{"formula": "monoclinic Bi4YCs5Te10", "sg": "C2/m", "xc": "r²SCAN+rVV10", "rigidity modulus [GPa]": 16, "Young's modulus [GPa]": 41}
{"formula": "tetragonal Zn5TeS6", "sg": "P4_2/mmc", "xc": "r²SCAN+rVV10", "net spin moment [μB/atom]": 0.00}
{"formula": "cubic InPtSb", "sg": "F-43m", "xc": "r²SCAN", "formation enthalpy [eV/atom]": -0.46}
{"formula": "triclinic FeMnNaO4", "sg": "P-1", "xc": "r²SCAN+U", "formation enthalpy [eV/atom]": -1.81}